Bi<sub>2</sub>Sb<sub>4</sub>Te<sub>3</sub> (space group P-3m1), NSP calculation by DFT (r2SCAN) -> volume 34.2 Å³/atom
NaSrAu2 (space group Fm-3m), wavelength: 633, thickness: 10 by DFT (PBEsol) -> least plasma energy over polarisations 4.91 eV, ratio of the second-greatest to the greatest of the three principal plasma energies 1, width of the clear window above the lowest plasmon 0.00 eV, reflectance at 633 nm 30 %, plasmonic quality −ε1/ε2 at 633 nm 0.00, lightness L* 72
Th<sub>2</sub>PPo (space group R-3m) by r²SCAN+rVV10 -> formation energy -1.36 eV/atom
K<sub>2</sub>B<sub>2</sub>P<sub>2</sub>O<sub>7</sub> (space group P-3m1) by r²SCAN+rVV10 -> density 2.91 g/cm³, cohesive energy 5.44 eV/atom